Simulation summary

| Compound | Symmetry | Method | Remark | Result | lab value |
|---|---|---|---|---|---|
| Ga3AsTe2Se | #8 | r2SCAN+rVV10 | - | electron mass (at 4° from c) 0.11 m_e; electron mass (along b) 0.12 m_e; electron mass (at 4° from the normal to the bc plane) 0.21 m_e | - |
| Y2Ti4Zn3N3 | C2/c | r2SCAN | - | mean Bader basin volume (Y) 14.8 Å³; mean Bader basin volume (Ti) 10.4 Å³; mean Bader basin volume (Zn) 21.3 Å³; mean Bader basin volume (N) 12.5 Å³ | - |
| Al2BaSiS6 | #1 | r2SCAN | - | elastic constant (C45) 3.9 GPa; elastic constant (C46) 1.1 GPa; elastic constant (C56) 4.6 GPa | - |
| Ca4SbAs2 | I-42d | r2SCAN+rVV10 | - | mean Bader charge (Ca) 1.39 e; mean Bader charge (Sb) -1.77 e; mean Bader charge (As) -1.89 e | - |
| C11H19N3O3 | P1 | r2SCAN+rVV10 | - | electron mass (at 7° from [110]) 3.8 m_e; electron mass (at 20° from [1−10]) 4.2 m_e; electron mass (at 11° from the normal to the ab plane) 13 m_e | - |
| Mg14ZnCrO16 | Pmmm | HSE06 | - | computed band gap 2.03 eV | - |
| Cu2ZnAl | P4/mmm | r2SCAN | - | states at the Fermi level 0.19 per eV per atom | - |
| CeCN2Cl | #11 | r2SCAN | - | formation energy -1.41 eV per atom | - |
| Rh2MgNa2O6 | #12 | r2SCAN | - | largest spin moment within a sphere 0.55 μB | - |
| BiCoZr2 | #11 | r2SCAN | - | elastic constant (C44) 77.0 GPa; elastic constant (C55) 55.9 GPa; elastic constant (C66) 60.6 GPa; elastic constant (C15) -21.7 GPa; elastic constant (C25) 6.6 GPa; elastic constant (C35) -6.9 GPa | - |
| Cu4In3Sn | Pmm2 | r2SCAN | - | mean Bader charge (Cu) -0.32 e; mean Bader charge (In) 0.35 e; mean Bader charge (Sn) 0.23 e | - |
| Pd4Sr3Ge4 | #217 | r2SCAN | - | nearest neighbours (Pd–Ge) 2.41 Å; nearest neighbours (Sr–Ge) 3.21 Å | - |
| LaRaF5 | #15 | r2SCAN | - | electron mass (at 2° from c) 18 m_e | - |
| Co9Se8 | #225 | r2SCAN | - | plasma frequency 1.50 eV; rms Fermi velocity 1.67 ×10⁵ m/s; resistivity times mean free path 39.9 ×10⁻¹⁶ Ω m²; spin polarisation of current 6 % | - |
| Zr3Mg | #59 | r2SCAN | - | reflectance (450 nm) 57 %; reflectance (550 nm) 58 %; reflectance (633 nm) 58 %; reflectance (650 nm) 59 % | - |
| LiSmGe | P-62m | r2SCAN | - | interband ε2 (0.5 eV) 14; interband ε2 (0.75 eV) 12; interband ε2 (1 eV) 11; interband ε2 (1.25 eV) 13; interband ε2 (1.5 eV) 16; interband ε2 (2 eV) 22 | - |
| MoSr2O4 | #61 | r2SCAN+U shifted to the HSE06 gap | - | refractive index at 589 nm (along a) 2.29; refractive index at 589 nm (along b) 2.22; refractive index at 589 nm (along c) 2.30 | - |
| Sb5Se5S2 | #12 | r2SCAN+rVV10 | elastically unstable | elastic constant (C44) 1.5 GPa; elastic constant (C55) 10.6 GPa; elastic constant (C66) 21.1 GPa; elastic constant (C15) -1.8 GPa; elastic constant (C25) -1.4 GPa; elastic constant (C35) -1.8 GPa | - |
| AgPd5Ge2 | #71 | r2SCAN | - | resistivity times mean free path along worst axis 18.8 ×10⁻¹⁶ Ω m² | - |
| C12H10Br2N2 | P21/c | r2SCAN+rVV10 | - | electron effective mass 1.30 electron masses | - |
| AgBa3 | #71 | r2SCAN | - | interband ε2 (0.5 eV) 37; interband ε2 (0.75 eV) 30; interband ε2 (1 eV) 25; interband ε2 (1.25 eV) 16; interband ε2 (1.5 eV) 12; interband ε2 (2 eV) 8.5 | - |
| AlInZn | #11 | r2SCAN | - | interband ε2 (3 eV) 11; interband ε2 (5 eV) 1.9 | - |
| Zn2MgCuS4 | #121 | r2SCAN | - | site moments (Cu) 0.32 μB; site moments (S) 0.08 μB | - |
| BeZnTe2 | #8 | r2SCAN | - | r2SCAN gap without the coupling 2.35 eV | - |
| InBa7Sb2O2 | #139 | r2SCAN+rVV10 | - | log moment slope with log volume 0.64; hydrostatic bulk modulus 37.5 GPa | - |
| TaHfB2 | #38 | r2SCAN | - | volume 12.0 Å³ per atom | - |
| Ta2ScYGe2 | #99 | r2SCAN | - | elastic constant (C11) 170 GPa; elastic constant (C12) 136 GPa; elastic constant (C13) 61.7 GPa; elastic constant (C33) 203 GPa; elastic constant (C44) 65.4 GPa; elastic constant (C66) 124 GPa | - |
| niobium carbide | #194 | r2SCAN | metallic, and in good metals electrons carry most of the heat | bulk over shear modulus 1.78; longitudinal sound speed 8.38 km/s; transverse sound speed 4.75 km/s; mean sound speed 5.28 km/s; Debye temperature 702 K; minimum lattice thermal conductivity 2.0 W/(m K) | NbC (Fm-3m): Debye temperature = 742 K (from elastic constants, per gram-atom basis, average or preferred value) |
| Ni4Y2GeP3 | #99 | r2SCAN | - | bulk modulus 148 GPa | - |
| cesium monofluorophosphate | #62 | r2SCAN + SOC | - | valence spin splitting 0.00 meV; valence spin splitting coefficient α 0.00 eV Å; conduction spin splitting 0.00 meV; conduction spin splitting coefficient α 0.00 eV Å | - |
| Y8Ag2Zn | C2/m | r2SCAN | - | nearest neighbours (Y–Ag) 2.86 Å; nearest neighbours (Y–Zn) 3.03 Å | - |
| β-Ni3Sb | - | r2SCAN | - | unscreened plasma energy of free electrons 6.48 eV; lowest plasmon 20.04 eV; plasmonic quality −ε1/ε2 at 633 nm 0.25; sunlight absorbed by an opaque piece 41 %; daylight through a 10 nm film 46 %; mean interband ε2 from 800 to 2500 nm 12 | - |